r2SCAN-D4//ωB97X-D3(BJ) predicts that the gas-phase ion-pair formation e⁻ + BCl(NEtMe) → B(NEtMe)⁺ + Cl⁻ + e⁻ (remark: not checked against measurements) has a thermochemical reaction threshold ΔE(0 K) of 8.20 eV.
HSE06 on r2SCAN geometries (VASP) gives substitutional B on the Ga sublattice at an anti-phase boundary on (110) in cubic GaSb (F-43m, #216) (in the q = 0 charge state) (remark: not checked against measurements) an E_seg at the site nearest the fault plane, negative for binding of -0.225 eV.
ωB97X-D3(BJ) gives the product complex of the gas-phase ligand exchange BCl3 + AlI3 → BCl2I + AlClI2 (singlet) a r_Al–Cl (bond formed during the reaction) of 2.10 Å and a Mayer bond order for the aluminum–chlorine bond established in the course of the reaction of 1.19.
rev-vdW-DF2 predicts that SiH3Br adsorbed on the Si-terminated (112) surface of tetragonal WSi2 has a ΔZPE of adsorption of 0.02 eV, a net charge of the adsorbed species by Bader analysis of 0.02 e, an adsorption-induced work function shift Δφ for a surface area of 1.24 nm² per adsorbate of -0.30 eV and a wavenumber of the stiffest harmonic adsorbate mode of 2197 cm^-1.
HSE06 on r2SCAN geometries gives an O atom (bonded to 1 In and 2 Ga; 3.05 Å from the defect) at an O vacancy holding one H (charge -1; as H on metal; the missing O was bonded to 3 In and 1 Ga; nearest metals Ga at 2.0 Å, Ga at 2.2 Å, In at 2.3 Å, In at 2.3 Å and In at 2.9 Å) in amorphous InGaZnO4 (remark: such values missed their lab check; a learned potential made the glass; metals trap two of the electrons, and in HSE06 such forms are almost never as stable as charge +1; includes a lasting rearrangement of the glass) a NQCC C_Q for ¹⁷O of 3.69 MHz.
RPBE//rev-vdW-DF2 gives a layer of adsorbed CH3 on Si-terminated ZrSi2(021) (lattice parameters c < a < b) (supercell area of 0.92 nm²) (remark: not checked against measurements; the surface itself rearranges; at best metastable in rev-vdW-DF2; may be far too high, as forms that rebuild the surface were set aside) an average adsorption energy per adsorbate at a coverage of 12.0 nm⁻² (negative if bound) of -1.10 eV.
r2SCAN+rVV10 gives tricarbonyl(1,3-cyclohexadiene)ruthenium adsorbed on amorphous Ta2O5 with 4.7 OH per nm² (1.27 nm² cell) (remark: not checked against measurements; one patch of a glass that a learned potential made; the slab has a lower form) an E_ads of the molecule (negative = bound) of -1.11 eV.
r2SCAN with semicore states predicts that an O atom (bonded to 1 In and 2 Ga at 1.80 to 2.09 Å) in amorphous oxide of In and Ga in the atomic ratio 1:1 (non-defective cell, melt-quench realization 1) (remark: such values missed their lab check; a learned potential made the glass) has a NQCC C_Q for ¹⁷O of 2.96 MHz.
transition-state theory on optB88-vdW//r2SCAN+rVV10 gives the reaction N-H* + SiH3Cl → N-SiH3* + HCl on amorphous Si2N2O surface terminated with 1.7 NH2, 3.4 OH and 3.4 NH groups per nm² (at a gas pressure of 10 Pa, in a 1.18 nm² simulation cell) (remark: r2SCAN+rVV10 missed its lab check on sticking probabilities; its edge-sharing tetrahedra may be unusually reactive; one patch of a glass that a learned potential made; the adsorbed by-product has given its proton to another atom; the saddle may be that of another motion; the slab has a lower form) a log10 of the net rate per site in s⁻¹ at 150 °C, for this reaction in the absence of competing ones of -3.4, a log10 of the net rate per site in s⁻¹ at 250 °C, for this reaction in the absence of competing ones of -2.8, a log10 of the net rate per site in s⁻¹ at 350 °C, for this reaction in the absence of competing ones of -2.4 and a log10 of the net rate per site in s⁻¹ at 450 °C, for this reaction in the absence of competing ones of -2.1.
PBEsol gives LuAgPb (P-62m) (r2SCAN structure) an areal ballistic conductance for transport normal to the (0001) plane of 0.133 ×10¹⁵ S/m², an areal ballistic conductance for transport normal to the (10-10) plane of 0.0730 ×10¹⁵ S/m², an areal ballistic conductance for transport normal to the (11-20) plane of 0.0726 ×10¹⁵ S/m² and an areal ballistic conductance for transport normal to the (10-11) plane of 0.122 ×10¹⁵ S/m².
harmonic transition-state theory on r2SCAN+rVV10//rev-vdW-DF2 predicts that SiFI2* → SiI2* + F* on the Si/Ti-terminated C54-TiSi2(131) surface (lattice parameters a < b < c) (remark: the same calculation in rev-vdW-DF2 missed its lab check on barriers; the barrier may be far too high, as the path may not begin at the reactant's lowest pose; further bonds break past the saddle) has a log10 k_fwd (s⁻¹) at 200 °C of 6.6, a log10 k_fwd (s⁻¹) at 300 °C of 7.6, a log10 k_fwd (s⁻¹) at 400 °C of 8.4 and a common logarithm of the rate constant of the back reaction in s⁻¹ per site, at 300 °C and unit coverages of 7.1.
r2SCAN+rVV10//rev-vdW-DF2 predicts that dissociation of adsorbed N2 into 2 adsorbed N atoms on Rh(111) at a F precoverage of 11.9 nm⁻² (supercell area of 1.01 nm²) (remark: the same calculation in rev-vdW-DF2 missed its lab check on clean surfaces' barriers; the layer rearranges into a higher form than its reference, and a lower one may exist; the slab's lower magnetic state isn't used) has a transition-state energy relative to the adsorbed reactant of 4.58 eV, a reverse reaction barrier with respect to separately adsorbed products of 3.15 eV, an ETS relative to the gas-phase reactant of 3.95 eV and a transition-state destabilization relative to the clean surface, both energies referenced to the gas (positive = less stable) of 2.50 eV.
r2SCAN ΔSCF on r2SCAN+rVV10 geometries predicts that a C atom (in C8H13Pt; bonded to 3 C and Pt) of reacted Pt(MeCp)Me3 (split into C8H13Pt (on W) and CH3 (on W)) on clean (110) surface of tungsten (adsorbed at a surface density of 0.88 × 10¹⁴ per cm²) (remark: not checked against measurements; other products may be lower) has a core-level C 1s binding-energy shift (relative to C bonded to 3 C and Pt in gaseous Pt(MeCp)Me3, after adding the adsorbate-free surface's work function) of -1.12 eV, an initial-state part of the C 1s shift (relative to C bonded to 3 C and Pt in gaseous Pt(MeCp)Me3, after adding the adsorbate-free surface's work function) of 1.49 eV and a final-state (screening) part of the C 1s shift (relative to C bonded to 3 C and Pt in gaseous Pt(MeCp)Me3, after adding the adsorbate-free surface's work function) of -2.61 eV.
ωB97X-D3(BJ) predicts that gaseous thiophene has a zero-point energy correction of 1.840 eV.
transition-state theory on rev-vdW-DF2//r2SCAN+rVV10 predicts that the reaction O-H* + HfCl4 → O-HfCl3* + HCl (first ligand exchange) on hydroxylated bixbyite In2O3(111), with 3.4 bridging OH per nm² (1.78 nm² cell) (remark: r2SCAN+rVV10 missed its lab check on barriers; the products lie above the transition state; the saddle may be that of another motion) has a log10 k_ads→TS (k in s⁻¹) at 100 °C of -2.1, a log10 k_ads→TS (k in s⁻¹) at 200 °C of 1.3, a log10 k_ads→TS (k in s⁻¹) at 300 °C of 3.5 and a log10 k_ads→TS (k in s⁻¹) at 400 °C of 5.0.
r2SCAN+rVV10 predicts that the reaction O-H* + RuCp2 → O-Ru(C5H5)* + CpH (RuCp2 = bis(cyclopentadienyl)ruthenium) at a full inhibitor layer of butylphosphonic acid (bound by BuPO3H2 + OH* → PC4H10O3* + H2O; 3.4 per nm²), less one molecule per cell, on amorphous SiO2 with 4.1 OH/nm² (surface cell area 1.45 nm²) (remark: not checked against measurements; one patch of a glass that a learned potential made; the slab has a lower form) has a reaction energy with the products still adsorbed, referenced to the separated reactants of 0.70 eV.